| compound | symmetry | theory | result |
|---|---|---|---|
| rhombohedral Cs$_{2}$Mo$_{15}$S$_{19}$ | R-3c, No. 167 | DFT (r2SCAN) | resistivity–mean free path product along the worst axis 133 ×10⁻¹⁶ Ω m² |
| La2TcO5 | I4/m | DFT (r2SCAN) | energy separation ΔE to the next valence band 0.00 eV |
| tetragonal YScRuSi$_{2}$ | I-4m2, No. 119 | DFT (r2SCAN) | Ru-site V$_{zz}$ -0.92 ×10²¹ V/m²; ruthenium electric field gradient (EFG) asymmetry parameter 0.00; absolute value of the nuclear quadrupole coupling constant of ruthenium 10.3 MHz; highest zero-field quadrupole resonance frequency of the Ru nuclei 3.09 MHz; Si-site V$_{zz}$ -2.74 ×10²¹ V/m²; silicon electric field gradient (EFG) asymmetry parameter 0.13 |
| defect chalcopyrite zinc aluminum telluride | - | r2SCAN+rVV10 | calculated band gap 2.05 eV |
| HfZrNi4In2 | P-6m2 | DFT (r2SCAN) | interband part of Im ε(ω) at a photon energy of 0.5 eV 29; interband part of Im ε(ω) at a photon energy of 0.75 eV 34; interband part of Im ε(ω) at a photon energy of 1 eV 28; interband part of Im ε(ω) at a photon energy of 1.25 eV 19; interband part of Im ε(ω) at a photon energy of 1.5 eV 14; interband part of Im ε(ω) at a photon energy of 2 eV 11 |
| cubic TiPdZnIn | F-43m, No. 216 | DFT (r2SCAN) | In 5s PDOS per atom integrated over occupied states 1.2; band center ε_5s − E$_{F}$ of occupied In states -7.11 eV; In 5p PDOS per atom integrated over occupied states 2.9; band center ε_5p − E$_{F}$ of occupied In states -3.68 eV |
| trigonal YMgAlGe$_{2}$ | P3m1, No. 156 | DFT (r2SCAN) | L* 73; redness (a*) 2; yellowness (b*) -7; C* value in CIELAB color space 7 |
| hexagonal BaZrGe$_{3}$O$_{9}$ | P-6c2, No. 188 | DFT (r2SCAN) | electron effective mass m* 0.50 m0 |